First-principles data

## single Bi atom inserted into an amorphous SiCN:H network with 39 at.% H, 0 charge state, average over supercells
r2SCAN meta-GGA results
remark: the glass is a bond-switching model; charge or spin leaves the guest in some cells; an electronic state is unsure
Bader charge of Bi at the highest-energy point of the migration path: 0.19 e
saddle-point net spin moment for migration: 1.5 μ_B
NN distance of Bi (migration transition state, TS): 2.33 Å
strain energy of the glass at the transition state of migration: 1.13 eV